{"formula": "HfMn3Ga8", "sg": "P3m1, No. 156", "xc": "MACE-MPA-0 (machine-learned potential)", "formation energy [eV per atom]": 0.05}